Computed values

At the rev-vdW-DF2 level, HCHO on a distorted clean cubic TaN(100) surface (undissociated, 0.65 molecules/nm²) (remark: the thin slab distorts; the surface is metastable, as it has a lower form) shows a shortest adsorbate–surface O–Ta distance of 1.92 Å.